Simulation summary

crystal & symmetry & case & method & remark & result \\
\hline
Ca2Al2S5 & Ima2, orthorhombic & - & r2SCAN meta-GGA & - & formation energy per atom -1.73 eV/atom \\
CsRbAgSb & Ama2, orthorhombic & +3% (001) biaxial strain, out-of-plane dimension fixed & DFT (PBEsol) & - & E_strained − E_unstrained 8.094 meV/atom; mean biaxial stress (tension positive) 1.046 GPa \\
BaSrAgZn & R3m & - & r2SCAN meta-GGA & - & D_calc 4.343 g/cm3; ⟨dNN⟩ 3.044 Å; cell length a 4.656 Å; cell length c 24.33 Å; average Ag-site bond length (3 nearest neighbors) 2.688 Å \\
In5AlP6 & R3 & - & SevenNet-0 (machine-learned potential) & - & average volume per atom 25.3 Å³ per atom \\
Sc3Zn2Ga & P4/mmm, tetragonal & - & r2SCAN meta-GGA & - & ρ × λ parallel to the c axis 15.55 10⁻¹⁶ Ω m² \\
Cd2SnSe4 & I-42m & - & DFT (PBEsol) & - & bulk modulus B0 26 GPa \\
TaGe & Fdd2 & - & HSE06 hybrid DFT & - & average volume per atom 17.7 Å³ per atom \\
RbSbCl3F & P1 & - & DFT (PBEsol) & without LO-TO splitting & highest Γ-point phonon frequency 460 cm⁻¹ \\
Zn6SeSTe4 & I222, orthorhombic & under biaxial strain of -2.4% in the (010) plane & DFT (PBEsol) & without LO-TO splitting & highest Γ-point phonon frequency 288 cm⁻¹ \\
KNaAg2Te2 & P-3m1, trigonal & - & DFT (PBEsol) & - & elastic stiffness coefficient c13 15.60 GPa; elastic stiffness coefficient c33 18.88 GPa; elastic stiffness coefficient c44 11.63 GPa; Poisson's ratio (Voigt–Reuss–Hill average) 0.270; aggregate compressional wave velocity VP 2.970 km/s; polycrystalline transverse sound velocity 1.668 km/s \\
AuAlSeTe & I212121, orthorhombic & - & r2SCAN meta-GGA & doubtful & relative permittivity εr (electronic contribution, averaged over directions) 9.134; n_avg (long-wavelength limit, mean over directions) 3.022 \\
Ba2Pt & R-3m, rhombohedral & - & r2SCAN meta-GGA & doubtful: two programs disagree under PBEsol & formation energy per atom -0.72 eV/atom \\
Ca2PtAuP2 & P-6m2 & +3% biaxial strain in the (001) plane & r2SCAN meta-GGA & - & DOS within ~0.2 eV of EF 0.225 states/eV per atom; E_strained − E_unstrained 13.36 meV/atom; mean biaxial stress (tension positive) 3.493 GPa \\
Y2ScGaN4 & Pmmm & - & r2SCAN meta-GGA & - & electron effective mass m* 0.23 m0 \\
LiPdH & P4/mmm & - & optB88-vdW & - & DOS within ~0.2 eV of EF 0.142 states/eV per atom; directionally averaged bare plasma frequency 5.741 eV; basal-plane Drude plasma energy ħω_p 5.950 eV; unscreened plasma frequency along c 5.298 eV; (ρλ)_avg over directions 14.84 10⁻¹⁶ Ω m²; resistivity–mean free path product in the basal plane 14.91 10⁻¹⁶ Ω m² \\
WMo5C6 & P-6m2 & - & DFT-LDA & - & DOS within ~0.4 eV of EF 0.220 states/eV per atom \\
TaMoS3Te & P3m1, trigonal & under biaxial strain of -1% in the (0001) plane & rVV10 & - & wavenumber of the lowest-lying optical phonon at the Brillouin zone centre (negative if imaginary) 23.78 cm⁻¹ \\
Hg3ZnS2Se2 & Cmm2 & - & TASK & - & mh* (harmonic average over directions) 0.215 m0 \\
In2BP3 & I-4m2, tetragonal & - & DFT (PBEsol) & without LO-TO splitting & highest Γ-point phonon frequency 603 cm⁻¹ \\
Fr4ZnP2 & R-3m, rhombohedral & - & r2SCAN meta-GGA & - & calculated bandgap energy 0.64 eV \\
TaWRu4Rh2 & P4/mmm, tetragonal & - & DFT (PBEsol) & - & average volume per atom 14.1 Å³ per atom \\
V2FePd5 & I4/mmm, tetragonal & - & BEEF-vdW & - & DOS within ~0.2 eV of EF 1.174 states/eV per atom; spin polarization ratio near the Fermi energy -23.01 %; maximum site-projected spin moment 3.246 μB \\
Ni5GeGa & P4/mmm, tetragonal & - & PET-OMat-S (machine-learned potential) & - & elastic stiffness coefficient c44 96.53 GPa; Poisson's ratio (Voigt–Reuss–Hill average) 0.342; aggregate compressional wave velocity VP 5.283 km/s; polycrystalline transverse sound velocity 2.591 km/s; Debye temperature derived from elastic moduli 374.5 K \\
In3Ga3Sb2P4 & Cm & +0.8% biaxial strain in the (001) plane & DFT (PBEsol) & - & average volume per atom 25.4 Å³ per atom \\